Relaxed structures from a DFT study of the aqueous cleavage of the Si-C bond of SiF3-CH2F (a cluster model of a low-k film, as made or after a plasma) by F⁻; 3 further explicit waters

They can include metastable forms and fragments. Learned potentials proposed many of the starting structures.

The reactants' complex (1 C, 5 F, 8 H, 3 O and 1 Si atoms, charge -1, singlet), relaxed in B3LYP-D4 in a continuum of water:
18
pbc="F F F"
F -0.512 1.572 -1.122
Si -1.368 0.237 -0.936
F -1.49 -0.292 -2.453
F -2.889 0.616 -0.622
C -0.632 -1.173 0.043
F -0.434 -2.303 -0.783
F 2.711 -0.426 0.225
O -1.149 1.129 1.407
O 1.702 1.245 1.895
O 1.835 -0.678 -2.152
H 0.344 -0.885 0.459
H -1.301 -1.469 0.864
H -1.665 0.677 2.094
H -1.459 2.049 1.432
H 2.086 0.59 1.239
H 0.737 1.193 1.762
H 2.176 -0.589 -1.207
H 1.309 -1.491 -2.146

The products' complex (1 C, 5 F, 8 H, 3 O and 1 Si atoms, charge -1, singlet), relaxed in B3LYP-D4 in a continuum of water:
18
pbc="F F F"
F 2.089 -2.555 0.941
Si 1.946 -0.974 0.364
F 1.893 0.676 -0.137
F 1.454 -0.484 1.851
C -2.081 -0.38 1.328
F -2.034 1.018 1.543
F 3.561 -0.948 0.074
O -0.525 0.31 -2.384
O 0.87 -1.454 -0.784
O -0.322 2.246 -0.41
H -1.58 -0.869 2.174
H -3.138 -0.676 1.27
H -0.947 1.963 0.281
H -0.053 0.623 -3.17
H -1.559 -0.596 0.387
H 0.511 1.781 -0.188
H -0.55 1.087 -1.775
H 0.464 -0.768 -1.365

An intermediate (1 C, 5 F, 8 H, 3 O and 1 Si atoms, charge -1, singlet), relaxed in B3LYP-D4 in a continuum of water:
18
pbc="F F F"
F -1.832 -0.78 0.01
Si -1.331 0.145 -1.257
F -2.68 1.158 -1.044
F -0.018 -0.93 -1.486
C -0.23 1.657 -0.981
F 1.171 1.413 -0.954
F -1.898 -0.287 -2.734
O 1.371 -2.366 0.383
O -0.79 0.196 2.601
O 1.802 0.107 1.558
H -0.487 2.13 -0.02
H -0.408 2.399 -1.775
H 0.867 -1.943 -0.343
H 2.137 -2.775 -0.049
H 0.137 0.194 2.266
H -1.302 -0.171 1.862
H 1.736 0.664 0.763
H 1.756 -0.81 1.2

An intermediate (1 C, 5 F, 8 H, 3 O and 1 Si atoms, charge -1, singlet), relaxed in B3LYP-D4 in a continuum of water:
18
pbc="F F F"
F -1.362 0.906 -1.01
Si -0.21 1.338 0.152
F -1.293 2.329 0.994
F 0.294 2.618 -0.861
C 1.215 1.656 1.427
F 2.242 0.633 1.398
F -0.702 -0.071 1.062
O -1.767 -2.355 0.163
O 0.995 0.173 -0.859
O -0.045 -1.997 -1.911
H 0.833 1.647 2.458
H 1.748 2.604 1.259
H -0.707 -2.258 -1.221
H -2.702 -2.234 -0.063
H 1.747 -0.096 -0.3
H -1.476 -1.491 0.534
H 0.606 -0.668 -1.261
H 0.586 -2.732 -1.958

An intermediate (1 C, 5 F, 8 H, 3 O and 1 Si atoms, charge -1, singlet), relaxed in B3LYP-D4 in a continuum of water:
18
pbc="F F F"
F -2.864 -1.544 -0.355
Si -1.542 -0.585 -0.551
F -2.307 0.172 -1.896
F -0.825 -1.352 0.812
C -0.166 -1.128 -1.734
F 0.888 -1.882 -1.155
F 2.111 3.015 0.07
O 0.789 1.628 1.558
O -1.51 0.867 0.296
O 1.672 -0.955 1.817
H -0.588 -1.743 -2.546
H 0.295 -0.242 -2.199
H 2.377 -1.192 1.195
H -0.071 1.398 1.124
H -1.888 1.612 -0.196
H 1.56 2.424 0.682
H 0.842 -1.244 1.381
H 1.227 0.75 1.697

A reactant or product on its own (1 C, 4 F, 2 H and 1 Si atoms, singlet), relaxed in B3LYP-D4 in a continuum of water:
8
pbc="F F F"
F 0.426 1.762 -0.706
C 0.438 0.824 0.346
Si -0.369 -0.744 -0.235
F 0.369 -1.373 -1.496
F -0.365 -1.844 0.913
F -1.881 -0.52 -0.672
H 1.484 0.644 0.645
H -0.102 1.252 1.206

A reactant or product on its own (1 C, 1 F and 3 H atoms, singlet), relaxed in B3LYP-D4 in a continuum of water:
5
pbc="F F F"
C 0.064 -0.036 -0.013
F -1.145 0.642 0.235
H 0.462 0.311 -0.977
H 0.764 0.198 0.802
H -0.146 -1.115 -0.046
